Computed values

polar o-HfO2 co-doped with cation-site Al (12.5%) and anion-site F (6.25%), fully relaxed, single Hf28Al4O60F4 SQS by DFT-LDA (remark: not checked against measurements; a more distorted form of the stress-free polar phase is lower) -> cell length a 5.186 Å, b-axis lattice parameter 4.930 Å, lattice parameter c 4.988 Å
bare Si(001)-2×1 surface with one Ga atom buried just below the reaction site, reaction PH3(g) → PH2* + H* (dissociative adsorption) at the two atoms of one dimer (bare Si and bare Si), 2.36 nm² surface cell by transition-state theory on rev-vdW-DF2//r2SCAN+rVV10 (remark: r2SCAN+rVV10 missed its lab check on barriers; the adsorbed state is at another site) -> log10 of the surface reaction rate constant in s⁻¹, starting from the adsorbed state, at 400 °C 7.5, log10 of the surface reaction rate constant in s⁻¹, starting from the adsorbed state, at 600 °C 8.6, log10 of the surface reaction rate constant in s⁻¹, starting from the adsorbed state, at 800 °C 9.4, log10 of the surface reaction rate constant in s⁻¹, starting from the adsorbed state, at 1000 °C 9.9
orthorhombic (Pca2_1) Hf0.5Zr0.5O2(001) ferroelectric capacitor with C-terminated TiC(111) electrodes at zero bias, 8 cation planes thick, ordered alloy, rock-salt TiC strained to fit the film, single domain, polarization counted from cubic fluorite by TASK on r2SCAN+rVV10 geometries (remark: the same calculation in HSE06 missed its lab check; an electrode reconstructed; an interface reacted) -> electron Schottky barrier height with polarization pointing away from the interface 2.39 eV, Φn (P pointing toward the interface) 2.62 eV, hole barrier height for polarization directed away from the interface 3.00 eV, Φp (P pointing toward the interface) 2.77 eV
dissociation step *CH3NH → *CH3 + *NH on the (110) facet of IrAl terminated by both Al and Ir by RPBE//rev-vdW-DF2 (remark: not checked against measurements) -> energy change of the surface reaction, each species adsorbed on its own 0.01 eV
gas-phase ion-pair formation e⁻ + Co(OMe)2 → Co(OMe)⁻ + OCH3⁺ (rearranged) + e⁻ by B2GP-PLYP-D3(BJ)//ωB97X-D3(BJ) (remark: not checked against measurements) -> 0 K thermochemical limit for the reaction 9.95 eV
In-doped wurtzite AlN with In on 8.33% of cation sites, uniform switching path through layered-hexagonal, (0001) film, ε_biax = -2%, one quasirandom Al44In4N48 cell by DFT-LDA (remark: not checked against measurements) -> ferroelectric switching barrier 622.9 meV per formula unit, energy offset of the reversed-polarization state from the starting state, without dopant migration 0.0 meV per formula unit, spontaneous polarization Ps (half the switched charge along c) 144.0 μC cm⁻²
[Ge(H2PO4)(OH)3(H2O)](aq) + H3PO4(aq) = [Ge(H2PO4)2(OH)2(H2O)](aq) + H2O, ligand, in any protonation state: phosphate by r2SCAN-D4/SMD//B3LYP-D4 with no outer waters (remark: not checked against measurements, and ωB97M-V/SMD's mean absolute error on binding constants is 8.1 log units) -> log K at 25 °C 1.2
gaseous Al(OiPr)3⁺, doublet, cation of: triisopropoxoaluminium by ωB97X-D3(BJ) -> minimum Al–O distance between central atom and ligand 1.640 Å, longest Al(center)–O(ligand) distance 1.838 Å, smallest O–Al–O bond angle 106 degrees, largest angle subtended at Al by two O atoms 140 degrees
the reaction Cu(acac)2* → Cu(acac)* + acac* on Al-terminated θ-CuAl2(001) precovered with 15.9 Al per nm², 1.83 nm² cell, acac: acetylacetonate by RPBE//rev-vdW-DF2 (remark: the saddle is mainly another motion than the bond's breaking; the clean surface's value is doubtful) -> difference in gas-referenced transition-state energy between the covered and clean surfaces (covered − clean) -0.61 eV
amorphous multicomponent oxide with In, Ga and Zn cations in a mole ratio of 2:1:1, In atom (bonded to 5 O; 3.26 Å from the defect) at interstitial H (charge -1; as H on metal; nearest metals Ga at 1.6 Å, Zn at 2.4 Å, In at 2.7 Å, In at 3.3 Å and In at 3.3 Å) by HSE06 on r2SCAN geometries (remark: such values missed their lab check, which had only other elements; a learned potential made the glass; usually not the lowest form at this charge) -> ¹¹⁵In C_Q 216 MHz
Si-rich a-SiN:H with 13 at.% H (Si52N56H16 model), reaction Si-N + H2 → Si-H + H-N of one molecule with one Si-N bond, at one 1.79 Å bond picked as typical, with the attacked Si bonded to 1 H, 2 N and 1 Si, and the leaving N to 3 Si at angles of 108° and 115° to the bond by r2SCAN+rVV10 (remark: barely checked against measurements; the glass is a bond-switching model; other bonds change too; probably about 0.2 eV too low, to judge by coupled cluster on molecules) -> reaction barrier measured from the free molecule and the empty glass 2.51 eV, ETS − E(lowest state of the molecule beside the bond) 1.92 eV
densified amorphous SiO2, one N2 molecule, at one cell's lowest site, centred 2.97 Å from the nearest atom of the undisturbed glass, closest contact N to O 2.97 Å, at rest by r2SCAN+rVV10 (remark: the glass is a bond-switching model) -> highest harmonic frequency of the guest (host atoms fixed) 2500 cm⁻¹, ω_harm of the guest (2nd highest mode, fixed host) 160 cm⁻¹, 3rd highest harmonic frequency from the guest-only partial Hessian 140 cm⁻¹, harmonic vibrational frequency of the guest's 4th highest mode with the glass atoms frozen 130 cm⁻¹, harmonic vibrational frequency of the guest's 5th highest mode with the glass atoms frozen 100 cm⁻¹, harmonic vibrational frequency of the guest's 6th highest mode with the glass atoms frozen 90 cm⁻¹
bare Mo(110), reaction SiH2(NEt2)2 → C8H21N2Si* + H* (by C-H scission; SiH2(NEt2)2 = bis(diethylamino)silane) at a full inhibitor layer of (dimethylamino)trimethylsilane (bound by SiMe3(NMe2) → SiC5H14N* + ½ H2; 2.0 per nm²), 1.54 nm² cell, gas at 10 Pa by transition-state theory on r2SCAN+rVV10 (remark: not checked against measurements; assumes that the H is carried off; the inhibitors move aside, over an unknown barrier; with estimated vibrations) -> base-10 logarithm of the per-site net rate in s⁻¹ at 150 °C, assuming no competing reactions -8.6, base-10 logarithm of the per-site net rate in s⁻¹ at 250 °C, assuming no competing reactions -7.6, base-10 logarithm of the per-site net rate in s⁻¹ at 350 °C, assuming no competing reactions -6.8
TiO2 in its rutile form, (101)-oriented film under +1% biaxial strain, space group P1 by r2SCAN+rVV10 (remark: not checked against measurements; its symmetry isn't settled) -> total-energy difference (strained minus stress-free cell) 7.7 meV per formula unit, in-plane stress (σxx + σyy)/2 (tensile positive) 3.6 GPa
(100) germanium with a 2×1 dimer reconstruction and every dimer atom singly H-terminated, etch step (*Ge)2(*GeH)GeH + NH3(g) → (*Ge)2GeH(NH2) + *GeH2 (NH3 breaking the Ge-Ge dimer bond), 1.28 nm² surface cell by rev-vdW-DF2//r2SCAN+rVV10 (remark: not checked against measurements) -> adsorption energy of the pre-reaction complex (negative if exothermic) -0.21 eV, product energy relative to the separated reactants 0.37 eV, E(product) − E(separated reactants) at the best site found 0.30 eV
PdSi (Pnma), interstitial Pd by RPBE (remark: the same calculation in r2SCAN missed its lab check on diffusion in compounds) -> migration energy along a 1.41 eV, activation energy for diffusion along a (formation + migration), stoichiometric crystal at 300 °C 3.32 eV, migration energy Em (∥ b) 1.21 eV, b-axis diffusion activation energy, E_f + Em, stoichiometric crystal at 300 °C 3.12 eV, activation energy for migration along [001] 1.41 eV, activation enthalpy for diffusion parallel to c, ΔHf + ΔHm, at stoichiometry and 300 °C 3.32 eV